formula & space group & method & remark & bulk modulus [GPa] \\
\hline
tetragonal ytterbium orthotantalate & I41/amd & GGA-PBEsol & - & 149 \\
Al5GaNP3As2 & Pm & GFN1-xTB (tight binding) & - & 69 \\
hexagonal AlPtCr & P63/mmc & MACE-MPA-0 (machine-learned potential) & not the ground state & 141 \\
rhombohedral AuCs5As2 & R-3m & GGA-PBEsol & - & 17 \\